DFT results

At the DFT (LDA) level, Ti₄PdPt₃Si₄ (space group P4̄3m) shows a hole effective mass (harmonic mean over directions) of 0.803 m0.

Experiment gives unstrained InP (F-43m) a hole mass of 0.64 m_e (weighted average). At the RPBE level, zinc-blende InP (space group F-43m) (+1.2% biaxial strain in the (001) plane) shows a hole effective mass (harmonic mean over directions) of 0.128 m0.

According to DFT-PBEsol, TiSnSi₂O₈ (space group C2) (remark: doubtful: the cells may differ in a second way, such as a distortion that only some of them made, so their differences needn't come from the stated change) has a hole effective mass (harmonic mean over directions) of 3.829 m0.

According to DFT (r2SCAN), Ba₂PbSn₃O₉ (space group P4/mmm) (+1% axial strain in the [100] direction) (remark: doubtful) has a hole effective mass (harmonic mean over directions) of 1.245 m0.

At the GFN1-xTB (tight binding) level, Ge₃Si₇ (space group Cm) shows a hole effective mass (harmonic mean over directions) of 0.230 m0.

According to DFT (r2SCAN), a sheet of SnCdS₂ has a hole effective mass (harmonic mean over directions) of 0.613 m0.

According to rev-vdW-DF2, lead bromide (space group R3̄m) (remark: doubtful) has a hole effective mass (harmonic mean over directions) of 0.958 m0.

According to DFT-PBE, Cs₂Sr₂Cl₃Br₃ (space group P4̄m2) (remark: doubtful) has a hole effective mass (harmonic mean over directions) of 2.362 m0.

At the DFT (r2SCAN) level, Hf₂N₂O (space group Cmc2₁) (remark: doubtful) shows a hole effective mass (harmonic mean over directions) of 2.016 m0.

At the revPBE+D3 level, β-bismuth monoiodide (space group C2/m) (under biaxial strain of +3% in the (001) plane) shows a hole effective mass (harmonic mean over directions) of 0.577 m0, a strain energy of 10.78 meV atom⁻¹ and an average in-plane stress (tensile positive) of 1.294 GPa.

According to DFT (LDA), a sheet of lead chloride has a hole effective mass (harmonic mean over directions) of 1.862 m0 and an average in-plane Young's modulus of the sheet of 15.40 N/m.

According to optB86b-vdW, a sheet of tin selenide (remark: doubtful) has a hole effective mass (harmonic mean over directions) of 0.102 m0.

At the vdW-DF level, magnesium titanate (space group P4mm) (remark: doubtful) shows a hole effective mass (harmonic mean over directions) of 1.411 m0.

At the DFT (LDA) level, AsI3 (space group R-3) (+2% uniaxial strain along [1-100], other dimensions held) (remark: doubtful) shows a hole effective mass (harmonic mean over directions) of 1.872 m0.

At the DFT-PBEsol level, SrHfO3 (space group P4mm) (remark: doubtful) shows a hole effective mass (harmonic mean over directions) of 1.325 m0.

At the vdW-DF-cx level, InGaSe₂ (space group R3m) shows a hole effective mass (harmonic mean over directions) of 0.111 m0, a polycrystalline shear modulus in the Voigt-Reuss-Hill approximation of 17.32 GPa, a Hill-averaged Young's modulus of 43.63 GPa, an elastic tensor component C11 of 75.49 GPa and an elastic tensor component C12 of 22.87 GPa.

At the AM05 level, In₂GaBAs₄ (space group I4̄) shows a hole effective mass (harmonic mean over directions) of 0.100 m0.

According to DFT (r2SCAN), titanium carbide (space group P6₃mc) has a hole effective mass (harmonic mean over directions) of 0.278 m0.

According to DFT-PBEsol, HfZrO4 (space group Pc) (+2% biaxial strain in the (010) plane, other dimensions held) has a hole effective mass (harmonic mean over directions) of 1.820 m0, a strain energy of 13.65 meV atom⁻¹ and an average in-plane stress (tensile positive) of 10.10 GPa.

At the DFT-PBE level, a sheet of Ga₂SeS (in-plane strain: -1%, biaxial) (remark: doubtful) shows a hole effective mass (harmonic mean over directions) of 2.117 m0.

At the DFT-PBEsol level, Zr2TiGeO8 (space group Cm) (+2% biaxial strain in the (100) plane) (remark: doubtful) shows a hole effective mass (harmonic mean over directions) of 6.362 m0.

According to optB88-vdW, LiCuCl2 (space group P4/mmm) has a hole effective mass (harmonic mean over directions) of 0.892 m0.

According to GLLB-SC, rutile-type CaBr2 (space group P42/mnm) (at 3 GPa) has a hole effective mass (harmonic mean over directions) of 1.668 m0.

According to DFT (r2SCAN), Sr2MgSn2O7 (space group P-421m) (remark: doubtful) has a hole effective mass (harmonic mean over directions) of 1.403 m0.

According to vdW-DF-C09, RbAlPBr (space group Cc) (under biaxial strain of +1.5% in the (100) plane) has a hole effective mass (harmonic mean over directions) of 1.727 m0, a strain energy of 1.466 meV atom⁻¹ and an average in-plane stress (tensile positive) of 0.512 GPa.

According to BLYP, novgorodovaite (CaCH₂O₃Cl) (remark: doubtful) has a hole effective mass (harmonic mean over directions) of 2.721 m0.

At the optB88-vdW level, sodium lanthanum titanate (space group P4/mmm) (remark: doubtful) shows a hole effective mass (harmonic mean over directions) of 1.411 m0.

At the RPBE level, BaSr₂P₂O₈ (space group R3̄m) (under biaxial strain of +3% in the (0001) plane) shows a hole effective mass (harmonic mean over directions) of 2.314 m0.

At the DFT-PBE level, Li₂GeTeO₆ (space group R3) shows a hole effective mass (harmonic mean over directions) of 2.143 m0.

According to DFT-PBEsol, CsNbO3 (space group R3m) has a hole effective mass (harmonic mean over directions) of 2.252 m0.

According to GLLB-SC, BaSrZr₂O₆ (space group P4/mmm) (under biaxial strain of +3.6% in the (001) plane) (remark: doubtful) has a hole effective mass (harmonic mean over directions) of 1.354 m0.

At the DFT-PBEsol level, MgCdTe₂ (space group R3m) (under biaxial strain of -2% in the (0001) plane) shows a hole effective mass (harmonic mean over directions) of 0.250 m0, a strain energy of 6.026 meV atom⁻¹ and an average in-plane stress (tensile positive) of -1.390 GPa.